Computed values

At the r2SCAN+U level, Li7Mn2O14Sn4 (space group C2, No. 5) shows a density of 5.07 g/cm³ and an energy above competing phases of 55 meV/atom.
At the r2SCAN+D4 level, 1T-PtS2 (space group P-3m1) shows a magnetic moment of 0.0 μB per atom.
At the r2SCAN+rVV10 level, Na4SiS4 (space group P-421c) shows a bulk modulus of 29 GPa.
According to r2SCAN+rVV10, O6TaV2 (space group P42/mnm, No. 136) has a largest atomic moment of 1.19 μB, a magnetisation of 0.37 T, a size of the spin polarisation at Fermi level of 100 % and a lead of parallel spins over the best other order of 21 meV per magnetic atom.
At the PBE level, tungsten monophosphide (space group P-6m2, No. 187) shows a shear modulus of 142 GPa and a Young's modulus of 356 GPa.
At the HSE06 level, BeGeO4Sr (space group P63, No. 173) shows a computed band gap of 5.5 eV.
At the r2SCAN level, AgAuK2O4 (space group Immm, No. 71) shows a magnetic moment of 0.0 μB per atom.
According to r2SCAN, calcium tetrahydroborate (space group I4/m, No. 87) has a formation energy of -0.3 eV per atom.
At the r2SCAN+U level, CrCsI6Mn (space group C2, No. 5) shows a density of 4.47 g/cm³ and an energy above competing phases of 139 meV/atom.
At the r2SCAN+rVV10 level, Ba2P7Te (space group C2/m) shows a volume of 27 Å³ per atom.
At the r2SCAN+rVV10 level, BaBiKSnTe5 (space group Cmc21, No. 36) shows a magnetic moment of 0.0 μB per atom.
According to HSE06, Fe2KS2 (space group I4/mmm, No. 139) has a computed least direct gap of 1.45 eV.
According to HSE06, Mg4P2Te (space group R3m) has a volume of 23 Å³ per atom.
At the r2SCAN+rVV10 level, AgAt2Fr (space group P4/nmm, No. 129) shows a magnetic moment of 0.0 μB per atom.
At the r2SCAN level, Gd2N5Nb3 (space group P63/mmc, No. 194) shows a bulk modulus of 256 GPa.
According to HSE06, BiGaO3 (space group R3c, No. 161) has a computed least direct gap of 4.57 eV, a density of 8.90 g/cm³ and an energy above competing phases of 74 meV/atom.
At the r2SCAN+rVV10 level, KOH (space group R3m) shows a density of 2.18 g/cm³, an energy above competing phases of 56 meV/atom and a cohesive energy of 3.46 eV/atom. Measurements on KOH (P21/m) find a cohesive energy of 980.82 kJ/mol (298 K). Measurements on KOH (α, P21/m) find a density of 2.12 g/cm³ (298 K).
At the r2SCAN level, YPt2Al2 (space group P4/nmm) shows a magnetic moment of 0.0 μB per atom.
At the r2SCAN level, Mn3Na2P3Rb (space group P4/nmm, No. 129) shows a volume of 21 Å³ per atom.
According to r2SCAN, CsLi3Cl4 (space group Cmcm) has a formation energy of -2.1 eV per atom.
At the PBE level, α-manganese monotelluride (space group P63/mmc, No. 194) shows a formation energy of -0.1 eV per atom. As measured, MnTe (P63/mmc) has a formation enthalpy of -108.7 kJ/mol (298 K).
At the constrained RPA (on PBEsol's bands without spin) level, zircon-type yttrium chromate(V) shows a repulsion U in the frontier d bands by constrained RPA of 3.4 eV, a Hund's coupling J in the frontier d bands by constrained RPA of 0.37 eV, a ratio U/W of the frontier d bands by constrained RPA of 3.09 and a ratio of the cost of moving an electron between two ions to its orbitals' spread by hopping of 3.63.
At the r2SCAN+U level, MnFe2O2F4 (space group P-421m) shows a magnetic moment of 0.0 μB per atom.
According to HSE06, ordered ReTe1.5S0.5 (space group P-1, No. 2) has a computed band gap of 1.1 eV.